DFT results

Calculations on a Zn atom (bonded to 4 O; 2.72 Å from the defect) at an O vacancy holding one H (charge -1; as H on metal; the missing O was bonded to 1 In, 1 Ga and 1 Zn; nearest metals Zn at 1.5 Å, Ga at 1.9 Å, In at 2.2 Å, Zn at 2.7 Å and In at 3.1 Å) in a-InGaZnO4 (low density, 5.24 g/cc) with DFT-r2SCAN (remark: such values missed their lab check; a learned potential made the glass; metals trap two of the electrons, and in HSE06 such forms are almost never as stable as charge +1) yield a quadrupole coupling C_Q of ⁶⁷Zn of 20.3 MHz and a field-gradient asymmetry η of 0.67.